{"formula": "NaSr2InBr6", "sg": "R3, no. 146", "xc": "DFT-HSE06", "calculated largest gap near E_F [eV]": 4.277, "calculated energy of the lowest unoccupied state relative to the highest occupied state [eV]": 4.277}
{"formula": "Sc4AsS3", "sg": "Cmmm, no. 65", "xc": "DFT-PBEsol", "electronic density of states near the Fermi level (within about 0.4 eV) [states/eV per atom]": 0.458}
{"formula": "LuF3", "sg": "Pm-3m, no. 221", "case": "neutral Lu interstitial (Lu_i), simulation box of 32 atoms", "xc": "DFT-HSE06", "remark": "doubtful: the result may have an error that comes from the set-up or the analysis", "max. atomic spin moment m_s [μB]": 0.107}
{"formula": "Mo3WAu8", "sg": "Imm2, no. 44", "xc": "DFT-PBEsol", "heat of formation [eV per atom]": 0.28}
{"formula": "InGaN2", "case": "(100) film, about 8 Å thick ({11-20} on the underlying hexagonal axes), with Sc for the outermost In", "xc": "DFT-HSE06", "EA [eV]": 2.72}
{"formula": "VCo2", "sg": "C2/m", "xc": "DFT (LDA)", "net spin moment [μB/atom]": 0.41}
{"formula": "Bi2CuO4", "sg": "P4/ncc", "case": "Cl substituting for O, 1 in 16", "xc": "DFT-PBEsol", "remark": "not the ground state", "energy of substitution [eV]": 1.56}
{"formula": "SrCu4Ga4", "sg": "I4/m, no. 87", "case": "(101) facet, 7.9 Å slab", "xc": "BEEF-vdW", "calculated bandgap [eV]": 0.00}
{"formula": "PtNi3Si4", "sg": "P21/m, no. 11", "xc": "DFT-PBEsol", "V/N [A^3/atom]": 12.6}
{"formula": "BaMg2S3", "sg": "Immm, no. 71", "case": "(010) facet, 10.3 Å slab", "xc": "DFT-PBEsol", "EA [eV]": 2.96}
{"formula": "Cu2CdGeS3Se", "sg": "Cm, no. 8", "case": "(010) facet, 11.7 Å slab", "xc": "HSE03", "remark": "doubtful: it includes the strain energy of another functional's geometry", "surface energy per unit area [J/m2]": 0.49}
{"formula": "CaCu4P2", "sg": "P42/mnm, no. 136", "case": "(001) facet, 7.5 Å slab", "xc": "BLYP", "electronic density of states near the Fermi level (within about 0.2 eV) [states/eV per atom]": 0.410}
{"formula": "SnZnTe2", "case": "neutral Te vacancy defect (Vac_Te) (next to 3 Sn) in a sheet, 36-atom supercell, referenced to the pure elements", "xc": "DFT-r2SCAN", "energy of formation [eV]": 2.09}
{"formula": "Pd3Al", "sg": "P4/mbm, no. 127", "case": "Pd-site Au (Au_Pd) (site 1 of 3), 1 out of 24", "xc": "DFT-r2SCAN", "remark": "doubtful: the cells may differ in a second way, such as a distortion that only some of them made, so their differences needn't come from the stated change", "energy of substitution [eV]": 0.25}
{"formula": "CaSO4", "sg": "I41/a, no. 88", "case": "neutral O interstitial (O_i), simulation box of 24 atoms", "xc": "PBE0", "calculated largest gap near E_F [eV]": 7.757, "calculated energy of the lowest unoccupied state relative to the highest occupied state [eV]": 7.757}
{"formula": "ZrO", "sg": "C2/m, no. 12", "xc": "MACE-MPA-0 (machine-learned potential)", "heat of formation [eV per atom]": -2.55}
{"formula": "LiAuH2", "sg": "R-3m, no. 166", "case": "(10-10) facet, 9.1 Å slab", "xc": "DFT-HSE06", "calculated minimum vertical band gap [eV]": 0.956}
{"formula": "HfTi2N", "sg": "Cmmm, no. 65", "case": "(100) facet, 4.6 Å slab", "xc": "DFT-HSE06", "electronic density of states near the Fermi level (within about 0.2 eV) [states/eV per atom]": 0.844}
{"formula": "In2PAs", "sg": "Cm", "case": "neutral In vacancy (site 2 of 8), 32-atom cell, from the pure elements", "xc": "DFT-HSE06", "remark": "doubtful: it includes the strain energy of another functional's geometry", "energy of formation [eV]": 5.13}
{"formula": "wurtzite-stannite MgCu2SiS4", "case": "Cu-site Cd (Cd_Cu), 1 out of 8", "xc": "DFT-r2SCAN", "a [Å]": 7.498, "cell length b [Å]": 6.562, "cell length c [Å]": 6.221, "average distance from the impurity site to the 4 nearest atoms [Å]": 2.645, "volume change per atom [%]": 2.642}
{"formula": "MgCd2Hg2S5", "sg": "Imm2, no. 44", "case": "neutral Hg vacancy defect (Vac_Hg) (site 2 of 2), 30-atom supercell, referenced to the pure elements", "xc": "DFT-PBEsol", "remark": "doubtful", "energy of formation [eV]": 2.92}
{"formula": "SnPt2S2Se4", "sg": "C2/m", "case": "neutral Pt-on-S antisite, 27-atom cell, from the pure elements", "xc": "vdW-DF-cx", "remark": "doubtful: it includes the strain energy of another functional's geometry", "energy of formation [eV]": 2.10}
{"formula": "BeHgS2", "sg": "Pna21", "case": "(100) surface, 12.8 Å film", "xc": "MACE-MPA-0 (machine-learned potential)", "surface energy per unit area [J/m2]": 0.26}
{"formula": "Tl2MnSnTe4", "sg": "I-42m, no. 121", "case": "(100) facet, 8.4 Å slab", "xc": "HISS", "remark": "not the ground state", "EA [eV]": 4.50}
{"formula": "Sc5BiTe4", "sg": "C2/m, no. 12", "case": "Te-site P (P_Te) (site 1 of 2), 1 out of 12", "xc": "DFT-PBEsol", "energy of substitution [eV]": -1.51}
{"formula": "Pd3Bi2S2", "sg": "I213, no. 199", "case": "neutral Bi interstitial (Bi_i), 28-atom supercell, referenced to the pure elements", "xc": "PET-OMAD-S (machine-learned potential)", "energy of formation [eV]": 2.38}
{"formula": "Mo2Ru3Si3Ge2", "sg": "P2/m, no. 10", "case": "neutral Ru vacancy defect (Vac_Ru) (next to 2 Ge, 2 Mo, 4 Ru and 6 Si), simulation box of 30 atoms", "xc": "vdW-DF-cx", "electronic density of states near the Fermi level (within about 0.4 eV) [states/eV per atom]": 0.585}
{"formula": "RbLiSnBr5Cl", "sg": "P1, no. 1", "xc": "SevenNet-l3i5+D3(BJ) (machine-learned potential)", "bulk modulus K [GPa]": 12}
{"formula": "Ti2IrGe2", "sg": "P4/mnc", "case": "(101) surface, 9.6 Å film", "xc": "r2SCAN+SOC", "remark": "doubtful: it includes the strain energy of another functional's geometry", "surface energy per unit area [J/m2]": 1.31}
{"formula": "Y3HfNi8", "sg": "R3m, no. 160", "xc": "DFT-r2SCAN", "electronic density of states near the Fermi level (within about 0.4 eV) [states/eV per atom]": 0.650}
{"formula": "MgLa2MnO6", "sg": "R-3", "xc": "HISS", "calculated bandgap [eV]": 4.65}
{"formula": "Nb2WSi6", "sg": "C222", "case": "Al substituting for Si (next to 2 Nb, 9 Si and 3 W), 16.7% Al", "xc": "HSE12s", "electronic density of states near the Fermi level (within about 0.4 eV) [states/eV per atom]": 0.261}